Crystal; Symmetry; Method; Result
Pb5ZnGa6S15; Ama2; r²SCAN; "band centre from the valence band top (filled shells, Ga 4s) -7.54 eV; electrons per atom (filled shells, Ga 4p) 1.7; electrons per atom (filled shells, S 3p) 4.7; band centre from the valence band top (filled shells, S 3p) -2.10 eV"
MgPbK₂Cl₆; P2₁/c, No. 14; r2SCAN+rVV10; band centre from the valence band top (filled shells, Cl 3p) -1.53 eV
Pa₃NaRb₃Se₈; R3̄m, No. 166; r2SCAN+rVV10; band centre from the valence band top (filled shells, Se 4p) -2.93 eV
K₂Sb₂SeS₃; P1, No. 1; r2SCAN+rVV10; "band centre from the valence band top (filled shells, Se 4p) -1.91 eV; electrons per atom (filled shells, S 3p) 4.8; band centre from the valence band top (filled shells, S 3p) -2.21 eV"